crystal, space group, case, theory, remark, result, experiment
Co4Ni2Pt3Cu, "Cm, No. 8", -, HSE06, -, density of states within about 0.4 eV of the Fermi energy 0.270 states/eV per atom; spin polarisation near the Fermi level -16.62 %; maximum local spin moment 2.256 μB, -
In6GaP4As3, "Cm, No. 8", "neutral As-on-In antisite defect (site 5 of 6), 42-atom cell", r2SCAN, -, total spin magnetic moment of the cell 0.000 μB; maximum local spin moment 0.000 μB, -
Sr3Zr2RuO9, "P4/mmm, No. 123", "neutral Ru self-interstitial, 30-atom cell", r2SCAN+D3(BJ)-ATM, -, density of states within about 0.4 eV of the Fermi energy 0.219 states/eV per atom; spin polarisation near the Fermi level -86.54 %; total spin magnetic moment of the cell 4.081 μB; maximum local spin moment 1.079 μB, -
TiTa2V3C3, "P3m1, No. 156", -, PET-MAD-S 1.6 (machine-learned potential), -, ΔH_f -0.64 eV per atom, -
LaAt3, -, "I-for-At substitution (2-fold site) in a sheet, 1 in 24", LDA, doubtful: it includes the strain energy of another functional's geometry, ΔE_sub -0.59 eV, -
Ta2NbWC3, "R3m, No. 160", -, r2SCAN, -, lattice parameter a 3.105 Å; c lattice constant 30.25 Å; ρ_calc 13.30 g cm⁻³; average nearest-neighbor distance 2.174 Å; shortest interatomic distance d_min 2.093 Å, -
Sc3GaAlN5(010) slab, "Imm2, No. 44", 4.4 Å film, PBEsol, -, ionisation energy 3.99 eV, -
Sc3In2AlN6, "P-3m1, No. 164", "P-for-N substitution (site 3 of 3), 1 in 18", HSE06, doubtful: it includes the strain energy of another functional's geometry, ΔE_sub 2.36 eV, -
Ti8GaC4, "I4/m, No. 87", -, MS0, -, density of states within about 0.4 eV of the Fermi energy 0.552 states/eV per atom, -
Ag2SiSe3(010) slab, "Cmc21, No. 36", 10.8 Å film, LDA, doubtful: it includes the strain energy of another functional's geometry, surface energy γ 0.28 J/m2, -
Ba2Zn7Al, P-4m2, -, r2SCAN, -, ΔH_f -0.20 eV per atom, -
CaNi4O8, R-3m, "P substituting for O (site 2 of 2), 12.5% P", r2SCAN, -, total spin magnetic moment of the cell 1 μB, -
Cs3K2AgSb2, "R-3m, No. 166", -, r2SCAN, -, electron effective mass m* 0.21 m_0, -
HfTiNiSi2(100) slab, "I-4m2, No. 119", 5.7 Å film, GAM, -, calculated electronic band gap 0.00 eV, -
NbMo6, "R-3, No. 148", -, PBEsol, -, atomic volume 15.6 A^3/atom, -
NiAs-type titanium(II) sulfide, -, -, PBEsol, -, ΔH_f -1.61 eV per atom, formation enthalpy = -65 kcal/mol (298 K)